Compound; Space group; Case; Functional; Remark; Result
β-Si3N4 (0001) facet functionalized with NH2 at 6.0/nm² and NH at 6.0/nm²; -; Ti atom (bonded to 4 I, and to N of the surface) of intact adsorbed TiI4, coverage 0.67 per nm²; r2SCAN+rVV10; a bond of the surface opens; "distance from Ti to its nearest bonded I neighbour 2.68 angstrom; largest bonded Ti–I distance 2.76 angstrom; adsorbate–surface Ti–N bond length 1.92 angstrom; vertical position with respect to the top non-H surface atom prior to adsorption 2.0 angstrom"
anatase polymorph of TiO2 with substitution of 2 Ti by In and 2 O by Cl in every 8 formula units; -; lowest arrangement found, stress-free, space group Cm, the ideal anatase cell's axes a ≤ b; r2SCAN+rVV10; "not checked against measurements; the anatase cell is probably only metastable; includes local shifts around the defects"; "mean Ti polar displacement ⟨u_a⟩ 0.000 angstrom; site-averaged Ti polar displacement δ_b 0.260 angstrom; site-averaged Ti polar displacement δ_c 0.022 angstrom; ionic polarisation (point-charge model, formal valences) 27.6 μC/cm²"
thermal Ru ALD on Ru(0001) with the precursor Ru(cod)(CO)3 followed by O3 as the first co-reactant and H2 as the second; -; doses: 10 Pa for 2 s then 100 Pa for 10 s then 100 Pa for 10 s, with 5 s purges, cod: 1,5-cyclooctadiene; a mean-field microkinetic model on r2SCAN+rVV10//rev-vdW-DF2 (worse than guessing on published processes); "this model missed its lab check; the model has no sink for the precursor's carbon, so any that stays limits growth; no growth of Ru; that may be false, as this functional puts deposition too far uphill"; net Ru deposition per ALD cycle at 200 °C 0.00 atoms/nm²
gas-phase dissociative electron attachment e⁻ + Al(iBu)Cl2 → Al(iBu)Cl + Cl⁻; -; -; ωB97M-V//ωB97X-D3(BJ); not checked against measurements; thermochemical reaction threshold ΔE(0 K) 1.59 eV
uncovered (111) face of copper; -; "S atom (in CH3S; bonded to C, and to 2 Cu of the surface; one of 2 alike) of reacted Me2S2 (split into 2 × CH3S (on Cu)), coverage 1.14 per nm²"; PBEsol ΔSCF on r2SCAN+rVV10 geometries; "not checked against measurements; other products may be lower"; core-level S 2p3/2 binding-energy shift (relative to S bonded to C and S in gaseous Me2S2, after adding the adsorbate-free surface's work function) -2.50 eV
the reaction CCHO* + O* → CCO* + OH* on Mo(111); -; -; RPBE//rev-vdW-DF2; -; activation barrier with respect to the separately adsorbed reactants 1.23 eV
splitting of the silicon–hydrogen bond of SiH2(GeH3)–H (a cluster mimicking SiGe) by HF dissolved in water; -; 3 further explicit waters, etchant at 1 mol/L, associative path; PBE0-D3(BJ)/SMD//B3LYP-D4; this method missed its lab check; "complexation free energy at 25 °C (reactant complex minus separated reactants) 25.6 kJ mol⁻¹; free energy ΔG of the reaction intermediate referenced to infinitely separated reactants (adduct, 25 °C) 74.3 kJ mol⁻¹; Gibbs energy change from the separated reactants to transition state 2 (Si–H bond scission accompanied by hydrogen transfer) at 25 °C 76.7 kJ mol⁻¹; relative free energy of the product complex (PC) at 25 °C, with the sum of the isolated reactants set to zero -22.0 kJ mol⁻¹"
Si-terminated NbSi2(10-12) with one Nb atom 1.2 Å below the surface replaced by O; -; O relaxes off the site; RPBE on rescaled rev-vdW-DF2 geometries; the same calculation in rev-vdW-DF2 missed its lab check on pure metals; "O_Nb defect formation energy with chemical potentials from gas-phase H2O minus H2 for O and the elemental solid for Nb 1.90 eV; ΔE_seg (this site minus the equivalent site at 4.1 Å depth) -2.60 eV"
CH3C(C)CH3 on Si-terminated Mo5Si3(110); -; -; rev-vdW-DF2; -; "smallest bond length between C of the adsorbate and Si of the surface 1.87 angstrom; smallest bond length between C of the adsorbate and Mo of the surface 2.32 angstrom; largest C-C bond length inside the adsorbate 1.51 angstrom"
an isolated pair of neutral Br and I atoms; -; lowest electronic state found, head-on collision, by centre-of-mass energy; scalar-relativistic ωB97M-V; not checked against measurements; "minimum approach distance at an energy of 1000 eV 0.685 angstrom; minimum approach distance at an energy of 3000 eV 0.4807 angstrom"
CsCu4S3; P4/mmm; r2SCAN structure; r2SCAN; -; "G/A (ballistic) across (001) 0.0638 ×10¹⁵ S/m²; G/A (ballistic) across (100) 0.306 ×10¹⁵ S/m²; G/A (ballistic) across (110) 0.292 ×10¹⁵ S/m²; G/A (ballistic) across (101) 0.287 ×10¹⁵ S/m²; G/A (ballistic) across (111) 0.282 ×10¹⁵ S/m²"
amorphous indium-gallium oxide (3:1 In:Ga); -; "In atom (with a share of the trapped electrons; neighbours O at 2.06, 2.13, 2.23 and 2.27 Å; nearest metal In at 2.71 Å; 2.03 Å from the defect) at an O vacancy holding one H (charge -1; as H on metal; the missing O was bonded to 2 In and 1 Ga; nearest metals In at 2.0 Å, In at 2.0 Å, In at 3.4 Å, In at 3.4 Å and In at 3.5 Å)"; LAK on r2SCAN geometries; "such values missed their lab check, which had only other elements; a learned potential made the glass; metals trap two of the electrons, and in HSE06 such forms are almost never as stable as charge +1"; "C_Q (e²qQ/h) of ¹¹⁵In 323 MHz; electric field gradient asymmetry parameter 0.85"
amorphous InGaZnO4; -; "In atom (bonded to 5 O; 3.62 Å from the defect) at interstitial H (charge +1; as a hydroxyl; nearest metals In at 2.5 Å, In at 2.7 Å, In at 2.7 Å, Ga at 2.7 Å and Ga at 2.8 Å)"; r2SCAN; "not checked against measurements; a learned potential made the glass; without the cell's charged background, about 0.2 eV higher per unit of positive charge; with the core hole its sign may differ"; "In 1s BE shift (initial state only) vs. mean In BE of the defect-free film 0.16 eV; ΔE_B(In 1s, initial state) with respect to the same site in the defect-free cell 0.21 eV"
diamond cubic Si; Fd-3m; Se on Si's site next to Se on Si's site, net spin 1 μB at charge +1 and 0 μB at charge 0; HISS; "depends on the cell's size; such values missed their lab check"; "Franck–Condon relaxation energy in charge state +1 after a vertical transition from charge state 0 0.01 eV; S_HR in charge state +1, from the geometry of charge state 0 0.58; accepting-mode phonon energy ħΩ for charge state +1, along the +1/0 configuration coordinate 25 meV; Franck–Condon relaxation energy in charge state 0 after a vertical transition from charge state +1 0.01 eV; S_HR in charge state 0, from the geometry of charge state +1 0.56; accepting-mode phonon energy ħΩ for charge state 0, along the +1/0 configuration coordinate 25 meV"
a-WO3 with 4.1 OH/nm² (W native oxide model); -; reaction O-H* + HfI4 → O-HfI3* + HI, 1.46 nm² cell, gas at 10 Pa; transition-state theory on optB88-vdW//r2SCAN+rVV10; "r2SCAN+rVV10 missed its lab check on sticking probabilities; one patch of a glass that a learned potential made"; "Arrhenius activation energy E_a with the adsorbed state as initial state, T = 250 °C 0.48 eV; common logarithm of the forward reaction rate coefficient (per second, from the adsorbed state) at 250 °C 7.7; log10(k_−1/s⁻¹) for the reverse step at 250 °C 5.7; log10 of the reaction probability at 250 °C 0.0"
RuAl(001)/BaTiO3(001)/RuAl(001) capacitor (P4mm film, Ru-terminated electrodes) under short-circuit boundary conditions; -; 17 cation planes thick, ending in TiO2, CsCl-type RuAl strained to fit the film, abrupt single-domain model; PBEsol on r2SCAN+rVV10 geometries; "the same calculation in r2SCAN+rVV10 missed its lab check; the electrode is strained by up to 5.9%; carriers spilled into the film in r2SCAN+rVV10, so barriers and fields reflect a pinned band edge, not the interface; includes any change in the interface's bonding"; change in electron Schottky barrier height on polarization reversal (P away from minus toward the electrode) 0.61 eV
two-atom system of uncharged Ne and La in free space; -; lowest electronic state found; scalar-relativistic r2SCAN; -; "HOMO eigenvalue at an interatomic distance of 1.1 Å -3.07 eV; HOMO eigenvalue at an interatomic distance of 1.2 Å -3.11 eV; HOMO eigenvalue at an interatomic distance of 1.3 Å -3.13 eV; HOMO eigenvalue at an interatomic distance of 1.4 Å -3.08 eV; HOMO eigenvalue at an interatomic distance of 1.5 Å -3.01 eV; HOMO eigenvalue at an interatomic distance of 1.6 Å -2.96 eV"
amorphous multicomponent oxide with In, Ga and Zn cations in a mole ratio of 3:1:1; -; "O atom (bonded to 2 In and 1 Zn; 3.27 Å from the defect) at an O vacancy holding one H (charge +1; as H on metal; the missing O was bonded to 2 In and 1 Zn; nearest metals In at 1.9 Å, In at 2.2 Å, Zn at 3.0 Å, Ga at 3.2 Å and In at 3.7 Å)"; r2SCAN; "not checked against measurements; a learned potential made the glass; includes a lasting rearrangement of the glass; without the cell's charged background, about 0.2 eV higher per unit of positive charge; with the core hole its sign may differ"; "O 1s BE shift (initial state only) vs. mean O BE of the defect-free film -0.66 eV; ΔE_B(O 1s, initial state) with respect to the same site in the defect-free cell -0.11 eV"
amorphous multicomponent oxide with In, Ga and Zn cations in a mole ratio of 2:3:1; -; Ga atom (bonded to 4 O at 1.84 to 1.86 Å), defect-free, quenched sample 1; r2SCAN with semicore states; "such values missed their lab check; a learned potential made the glass"; gallium-71 quadrupolar coupling C_Q -7.8 MHz
gas-phase dissociative electron attachment e⁻ + ZnMe(O2CH) → ZnMe + O2CH⁻; -; -; PBE0-D3(BJ)//ωB97X-D3(BJ); not checked against measurements; thermochemical reaction threshold ΔE(0 K) 1.08 eV
Mn6 cluster adsorbed on monolayer MoS2; -; lowest heaped or upright form; r2SCAN+rVV10; -; "smallest Mn-Mn separation within the cluster 2.51 angstrom; closest contact with a surface S atom 2.19 angstrom; total Bader charge of the cluster 2.68 e; μ_spin(cluster), Hirshfeld 2.6 μ_B; cluster/support interaction energy with the isolated cluster kept at its adsorbed geometry (positive for attraction) 4.30 eV"
amorphous gallium-zinc oxide (1:1 Ga:Zn); -; "Zn atom (neighbours O at 1.91 and 1.92 Å; nearest metal Ga at 2.66 Å; 2.25 Å from the defect) with the most spin in its sphere at an O vacancy holding one H (charge 0; as H on metal; the missing O was bonded to 2 Ga and 2 Zn; nearest metals Zn at 1.9 Å, Ga at 2.1 Å, Ga at 2.1 Å, Zn at 2.3 Å and Zn at 3.2 Å)"; LAK on r2SCAN geometries; "not checked against measurements; a learned potential made the glass; the isotropic part lacks core polarization; this form is never the stable one in HSE06"; "Fermi contact term a_iso for ⁶⁷Zn 424 MHz; ⁶⁷Zn HFC tensor principal value of least magnitude 410 MHz; ⁶⁷Zn HFC tensor principal value of intermediate magnitude 415 MHz; largest-magnitude principal component of the zinc-67 hyperfine interaction 448 MHz"
hydroxylated α-Al2O3(0001) surface with 15.3 bridging OH groups per nm²; -; "surface O atom (bonded to 2 Al, and to Si of the adsorbate; accepting an H bond from O; 0.1 Å above the adsorbate-free surface's top heavy atom) beside the adsorbed product of the step O-H* + SiH2(NEt2)2 → O-SiH2(NEt2)* + HNEt2, coverage 0.73 per nm²"; HSE06 ΔSCF on r2SCAN+rVV10 geometries; "its lab check passed, but had no case like this; the product may have lower forms"; "oxygen 1s ionisation energy referred to the adsorbate-free surface's vacuum level after calibration against a single measured line 535.08 eV; O 1s core-level shift with respect to the substrate line 0.92 eV"
WSi2; I4/mmm; free-standing 0.68 nm thick (110) film, 3 atomic layers, with 5.6 N atoms/nm² adsorbed in an ordered layer on the top face, 300 K, current along [1-1-1]; r2SCAN; not checked against measurements; "ballistic electrical conductance per unit width with a rigid -0.2 eV shift of the Fermi level 6.38 G₀/nm; ballistic electrical conductance per unit width with a rigid -0.1 eV shift of the Fermi level 5.89 G₀/nm; ballistic electrical conductance per unit width with a rigid +0.1 eV shift of the Fermi level 5.69 G₀/nm; ballistic electrical conductance per unit width with a rigid +0.2 eV shift of the Fermi level 4.64 G₀/nm"